First-principles data

## α-quartz O$_{2}$Si (#154), Mg$_{\mathrm{Si}}$–Mg$_{\mathrm{Si}}$, charge -1, spin 1/2, about C1 symmetry, nucleus: Mg with 4 O at 1.84 to 2.20 Å, part of the defect, 4.64 Å from the atom with the most spin
DD-PBE0 on HSE06 geometries results
magnesium-25 quadrupole coupling constant eQV_zz/h: 13.2 MHz
net unpaired spin inside the atomic Voronoi polyhedron: 0.000 electrons